Computed values

According to r2SCAN, MgCrRh4In2 in P4/mmm (remark: metallic, and in good metals electrons carry most of the heat) has a K/μ of 2.18, a vl of 5.26 km/s, a speed of sound (transverse waves) of 2.81 km/s, a mean acoustic wave velocity of 3.14 km/s, a Debye temperature of 376 K and an amorphous limit of the lattice thermal conductivity of 0.98 W m⁻¹ K⁻¹.